{"compound": "Zn4P6N12S (211)", "space_group": "I-43m", "system": "half a layer of N termination above N and 3 Zn, from the bulk band edges", "method": "hybrid DFT (HSE06)", "ionization potential [eV]": 7.8}
{"compound": "SnPdS4", "space_group": "C2/m", "method": "r2SCAN+rVV10", "ΔH_f [eV per atom]": -0.4}
{"compound": "V3ZnO8 (010)", "space_group": "Iba2", "system": "half a layer of O termination above half a layer of O and O", "method": "r2SCAN+U", "E_surf [J/m^2]": 0.9}
{"compound": "RhScLa2O6 (010)", "space_group": "P2_1/c", "system": "2 O termination above La, from the bulk band edges", "method": "hybrid DFT (HSE06)", "electron affinity [eV]": 2.0}
{"compound": "NiCaP2O7 (100)", "space_group": "P-1", "system": "O termination above O, from the bulk band edges", "method": "r2SCAN+U", "ionization potential [eV]": 8.4}
{"compound": "La0.375Y0.625VO4", "space_group": "I4_1/amd", "system": "random solid solution", "method": "hybrid DFT (HSE06)", "band gap from the valence band maximum to the conduction band edge near k = (0, 0, 0.19) [eV]": 4.65}
{"compound": "C", "system": "Be_i diffusion, diamond-cubic, q=+2", "method": "RPA+ on HSE06's orbitals", "energy barrier for migration in three dimensions [eV]": 1.40}
{"compound": "CoNbP", "space_group": "Pnma", "system": "neutral P monovacancy, phosphorus-rich environment", "method": "DFT (r2SCAN)", "E_f (unrelaxed) [eV]": 4.06, "variation of the total magnetic moment [μB]": -3.8}